First-principles data

Q: What does DFT (LDA) give for CaSr₂Ba₃K₂ (R3m) (remark: doubtful: it includes the strain energy of another functional's geometry)?
A: The alloy formation enthalpy from the R3m parent compounds K₂Ba₃Sr₃ and K₂Ba₃Ca₃ is 6.568 meV/atom.